DFT results

We ran PBEsol on a neutral native Mg interstitial in tetragonal Ca2MgNi4Sb3 in P-4m2 (cell size N_atoms = 30) and found that its DOS near E_F (about ±0.4 eV) is 0.461 states/eV per atom.
When Cu substituting for Au in LaAuSi in P63/mmc (12.5% Cu) is calculated with LDA, the DOS near E_F (about ±0.4 eV) is 0.613 states/eV per atom.
When a Br-for-S substitution in tetragonal ordered CuS0.5Te0.5 in P4mm (x_Br = 25%) is calculated with r2SCAN+D3(BJ), the DOS near E_F (about ±0.4 eV) is 0.532 states/eV per atom.
We ran PBEsol on a Bi-for-Sn substitution in tetragonal HfNi6Sn in P4/mmm (1 of 4 replaced) (remark: doubtful: the average over energy may be far from the value at the Fermi level itself, and can even change the other way) and found that its DOS near E_F (about ±0.4 eV) is 0.468 states/eV per atom.
We ran AM05 on an Y-for-La substitution (site 2 of 2) in rhombohedral La6IrCoPt2 in R3 (1 of 24 replaced) and found that its DOS near E_F (about ±0.4 eV) is 0.774 states/eV per atom.
When rhombohedral CaTi4O8 in R-3m is calculated with SCAN+rVV10, the DOS near E_F (about ±0.4 eV) is 0.521 states/eV per atom.
We ran r²SCAN on an Al-for-Ga substitution in rhombohedral Y2Ir3Ga in R-3m (1 of 4 replaced) and found that its DOS near E_F (about ±0.4 eV) is 0.583 states/eV per atom.
We ran optPBE-vdW on monoclinic BaMoW2Se3 in P21/m and found that its DOS near E_F (about ±0.4 eV) is 0.445 states/eV per atom and its mixing energy relative to BaMo3Se3 and BaW3Se3 in the P63/m structure is -1.388 meV atom⁻¹.
When a Ni-for-Rh substitution in monoclinic IrRh2Co4 in C2/m (1 of 10 replaced) is calculated with HSE06, the DOS near E_F (about ±0.4 eV) is 0.406 states/eV per atom, the spin polarization near E_F is -40.63 %, the net spin magnetic moment per cell is 53.26 μB and the highest spin magnetic moment among all atomic sites is 2.305 μB.
When a Te-for-Se substitution (site 8 of 8) in monoclinic TaW2MoSe8 in Cm (x_Te = 6.25%) is calculated with r2SCAN+D3(BJ)-ATM (remark: doubtful: the cells may differ in a second way, such as a distortion that only some of them made, so their differences needn't come from the stated change), the DOS near E_F (about ±0.4 eV) is 0.210 states/eV per atom.
When a neutral Pb vacancy defect in orthorhombic YbCuPbSe3 in Cmcm (cell size N_atoms = 36) is calculated with HSE06 (remark: doubtful), the DOS near E_F (about ±0.4 eV) is 0.597 states/eV per atom.
When a Re-for-Sc substitution in B1 ScN (1 of 16 replaced) is calculated with PBEsol, the DOS near E_F (about ±0.4 eV) is 0.166 states/eV per atom, the spin polarization near E_F is -0.19 %, the net spin magnetic moment per cell is 1.964 μB and the highest spin magnetic moment among all atomic sites is 0.850 μB.
We ran r²SCAN on a neutral Mo vacancy defect (site 1 of 2) in hexagonal ordered W0.2Mo0.8N in P-6m2 (cell size N_atoms = 40) (remark: doubtful: the cells may differ in a second way, such as a distortion that only some of them made, so their differences needn't come from the stated change) and found that its DOS near E_F (about ±0.4 eV) is 0.431 states/eV per atom.
When the (010) surface of Ca2Cu2Sn in C2/c (11.2 Å film) is calculated with PBEsol, the DOS near E_F (about ±0.4 eV) is 0.448 states/eV per atom.
We ran HSE06 on a neutral Ti vacancy (site 1 of 2) in ZrTi4Fe5 in P4/mmm (40-atom cell) and found that its DOS near E_F (about ±0.4 eV) is 0.220 states/eV per atom.
We ran r²SCAN on a neutral Ru vacancy in LaRuIn5 in P4/mmm (28-atom cell) and found that its DOS near E_F (about ±0.4 eV) is 0.396 states/eV per atom.
When a neutral Au vacancy in Ti3AuC in Cmcm (30-atom cell) is calculated with r²SCAN, the DOS near E_F (about ±0.4 eV) is 0.724 states/eV per atom.
When a neutral Au-on-Pd antisite (site 1 of 6) in Pd15AuIn4 in P4/mmm (40-atom cell) is calculated with PBEsol, the DOS near E_F (about ±0.4 eV) is 0.770 states/eV per atom.
We ran r2SCAN+rVV10 on TiCrN in P4/nmm and found that its DOS near E_F (about ±0.4 eV) is 0.509 states/eV per atom.
We ran HSE06 on a Sn-for-Al substitution in tetragonal YSc2Al in P4mm (1 of 8 replaced) and found that its DOS near E_F (about ±0.4 eV) is 0.934 states/eV per atom.
When a Lu-for-Ba substitution in tetragonal BaCuN in P42/mmc (1 of 8 replaced) is calculated with PBEsol, the DOS near E_F (about ±0.4 eV) is 0.221 states/eV per atom.
We ran HSE12s on neutral antisite Sc on the Ru sublattice in cubic ScNbRuRh in F-43m (cell size N_atoms = 32) and found that its DOS near E_F (about ±0.4 eV) is 0.721 states/eV per atom.
When an As-for-S substitution (site 7 of 7) in trigonal W3SnS7Se in P3m1 (1 of 21 replaced) is calculated with HSE06, the DOS near E_F (about ±0.4 eV) is 0.112 states/eV per atom.
We ran r2SCAN+rVV10 on Ti substituting for Co in CsCl-type CoSi in Pm-3m (12.5% Ti) (remark: doubtful) and found that its DOS near E_F (about ±0.4 eV) is 0.446 states/eV per atom, its spin polarization near E_F is -8.52 %, its net spin magnetic moment per cell is 3.635 μB and its highest spin magnetic moment among all atomic sites is 0.942 μB.
When a Cl-for-C substitution in anti-CdI2-type Ta2C (x_Cl = 25%) is calculated with PBEsol, the DOS near E_F (about ±0.4 eV) is 0.450 states/eV per atom.
When a S-for-Se substitution in triclinic Y6P3TeSe2 in P-1 (1 of 6 replaced) is calculated with HSE06, the DOS near E_F (about ±0.4 eV) is 0.281 states/eV per atom.
When BaCaPdAg in C2 is calculated with HISS, the DOS near E_F (about ±0.4 eV) is 0.408 states/eV per atom.
We ran r2SCAN+D3(BJ) on neutral antisite Ga on the Ge sublattice (site 2 of 3) in tetragonal La2Cu3GaGe4 in P-4m2 (cell size N_atoms = 30) and found that its DOS near E_F (about ±0.4 eV) is 0.255 states/eV per atom.
We ran optB88-vdW on Cu substituting for Mn (site 3 of 3) in La2Mn3RhP4 in P-4m2 (1 in 9) (remark: doubtful: the cells may be in different spin or electronic states, so their differences needn't come from the stated change) and found that its DOS near E_F (about ±0.4 eV) is 0.817 states/eV per atom and its net spin magnetic moment per cell is 14.99 μB.
We ran r2SCAN+SOC on neutral antisite Sn on the Zn sublattice (site 1 of 3) in tetragonal Ba2Zn4AlSn3 in P-4m2 (cell size N_atoms = 30) and found that its DOS near E_F (about ±0.4 eV) is 0.261 states/eV per atom.
We ran r²SCAN on a Cu-for-Ir substitution in tetragonal Fe7Ir in P4/mmm (1 of 4 replaced) and found that its DOS near E_F (about ±0.4 eV) is 0.660 states/eV per atom, its spin polarization near E_F is -48.98 %, its net spin magnetic moment per cell is 78.34 μB and its highest spin magnetic moment among all atomic sites is 2.905 μB.
We ran r2SCAN+SOC on a neutral Pt vacancy in Y5Rh2Pt in Fmmm (32-atom cell) and found that its DOS near E_F (about ±0.4 eV) is 0.828 states/eV per atom.